compound, case, functional, remark, result
V_N near the interfaces of Si₃N₄ on polar-terminated Al₀.₂₅Ga₀.₇₅N, "1.8 Å into the amorphous Si3N4 from interface 2, the N face, (000-1), of Al0.25Ga0.75N against Si3N4, at a site bonded to 3 Si", HISS, one site in one model; a metastable level in HSE06; the carrier is trapped on other atoms nearby; the same calculation in HSE06 missed its lab check, +1/0 trap level above the Al₀.₂₅Ga₀.₇₅N valence band edge 3.39 eV; 0/-1 trap level above the Al₀.₂₅Ga₀.₇₅N valence band edge 2.20 eV
Ga dangling bond (backed by three N) with Si in place of the Ga near the interface of Al2O3 on Al0.25Ga0.75N(0001), "0.8 Å into the Al0.25Ga0.75N from interface 1, the Ga face, (0001), of Al0.25Ga0.75N against Al2O3", r2SCAN, one site in one model; the defect moves or rebonds away from this site; its depth differs with its charge; the same calculation in HSE06 missed its lab check, +2/+1 trap level above the Al₀.₂₅Ga₀.₇₅N valence band edge 1.62 eV